We ran r2SCAN on trigonal SnGaSb (space group P-3m1) (under uniaxial strain of +3% in the [1-100] direction) and found that its volume is 31.8 Å³ per atom. When tetragonal Ca₄AsSbO (space group I4mm) is calculated with HSE06, the theoretical energy band gap is 1.83 eV. When cubic Sc₄C₃ (space group I-43d) is calculated with LDA (remark: doubtful: it includes the strain energy of another functional's geometry), the formation energy is -0.56 eV atom⁻¹. When hexagonal Al₃Ag₂Sc (space group P6/mmm) is calculated with HSE06, the theoretical energy band gap is 0.00 eV. We ran r2SCAN on hexagonal Sr₃Na₃AsSb₂ (space group P-62m) (under 3 GPa) and found that its frequency of the lowest Γ-point optical mode (negative values denote imaginary frequencies) is 93.67 cm^-1, its ε_∞ (isotropic average) is 7.675 and its n_∞ (orientational average) is 2.770. When rhombohedral Cu₅Ge (space group R32) (+0.8% biaxial strain parallel to (0001)) is calculated with SevenNet-0 (machine-learned potential) (remark: without LO-TO splitting), the highest Γ-point phonon frequency is 226 cm^-1. When tetragonal Li₄Rb₄Te₃Se (space group I4mm) is calculated with PET-OMat-S (machine-learned potential), the K_0 is 18 GPa. When monoclinic Zn₃AsBrCl₂ (space group Pm) is calculated with PBEsol, the CBM effective mass is 0.21 m0. When InGa4N5 (space group R3m) is calculated with PBEsol (remark: doubtful), the static ε_r is 11.8. When rhombohedral GeSc₂S₄ (space group R3m) is calculated with r²SCAN+rVV10, the harmonic mean of the directional hole effective masses is 1.154 m0. When monoclinic Zn₂CdMgTe₂Se₂ (space group C2) is calculated with PBEsol+D3(BJ) (remark: doubtful: it includes the strain energy of another functional's geometry), the mixing enthalpy with respect to I-42m MgCdZn₂Te₄ and I-42m MgCdZn₂Se₄ is 7.659 meV atom⁻¹. We ran HSE06 on MgTlAsCl6 (space group P312) and found that its volume is 29.6 Å³ per atom.